BaAg4Br6 (space group I-42m) was studied in r2SCAN+SOC, where its valence-band spin splitting Δv equals 0.00 meV, its valence-band spin-splitting coefficient α equals 0.06 eV Å and its conduction-band spin splitting equals 0.00 meV.
V2CaK3O8 (space group C2/m, #12) was studied in HSE, where its calculated Eg equals 2.57 eV.
Ta5Nb4Pd (space group P4/mmm) was studied in r²SCAN, where its shear modulus μ equals 52.5 GPa, its E equals 144 GPa, its Poisson coefficient equals 0.38, its density equals 13 g/cm³, its B equals 194 GPa and its universal elastic anisotropy (AU) equals 0.10.
Within r²SCAN, CuNi2Cr (space group P4/mmm, #123) is found to have a logarithmic volume derivative of the magnetic moment of 1.70 and a B of 177 GPa.
Within r²SCAN, Sn2InMg3 (space group C2/c, #15) is found to have an ε1 at 633 nm of -19 and an imaginary part of the dielectric function at 633 nm of 35.
Within r²SCAN, AlGa2Zr (space group P4/mmm, #123) is found to have a PDOS(EF) of zirconium 4d orbitals per eV per atom of Zr of 0.66, a PDOS(EF) of gallium 4s orbitals per eV per atom of Ga of 0.11, a PDOS(EF) of gallium 4p orbitals per eV per atom of Ga of 0.20 and a PDOS(EF) of aluminum 3p orbitals per eV per atom of Al of 0.18.
Within r²SCAN, Ag2GaAl (space group R3m) is found to have a free-carrier plasma energy without interband screening of 7.89 eV, a lowest principal unscreened plasma frequency of 7.28 eV, a lowest-energy plasmon of 11.35 eV, a plasmonic quality factor −ε1/ε2 at 633 nm of 0.83, a solar absorptivity of the opaque material of 21 % and a visible light transmittance of a 10 nm film of 16 %.
LaMg4Ni2 (space group P42/mnm) was studied in r²SCAN, where its volume-specific absorption cross-section σ_abs/V of a small sphere in H₂O (400–700 nm) equals 17 μm²/μm³ and its volume-specific absorption cross-section σ_abs/V of a small sphere in H₂O (700–1350 nm) equals 4.2 μm²/μm³.
K2S2O8 (space group P-1) was studied in r²SCAN, where its B/G ratio equals 1.93, its compressional wave velocity equals 3.83 km/s, its shear-wave speed cs equals 2.12 km/s, its mean sound speed equals 2.36 km/s, its T_Debye equals 284 K and its κL,min equals 0.73 W m⁻¹ K⁻¹.
Within r2SCAN+rVV10, UCeBa2S6 (space group P21/c, #14) is found to have an average volume per atom of 28.3 Å3/atom.
C18H24CuN12O10V2 (space group P-1, #2) was studied in r2SCAN+rVV10, where its calculated minimum direct band gap equals 2.21 eV.
NpAgCsS3 (space group Cmcm, #63) was studied in r2SCAN+rVV10, where its μ0M equals 0.22 T.